crystal & method & P z-coordinate relative to the top atoms of the clean slab (positive towards vacuum) [angstrom] & P displacement from the ideal lattice site [angstrom] & distance from the phosphorus atom to its nearest rhodium neighbor [angstrom] & Bader charge of the phosphorus atom [e] & maximum relaxation distance of any host atom [angstrom] \\
\hline
P in place of one Rh atom 2.2 Å below the stepped Rh(211) surface & rev-vdW-DF2 & -2.13 & 0.36 & 2.41 & 0.14 & 0.15 \\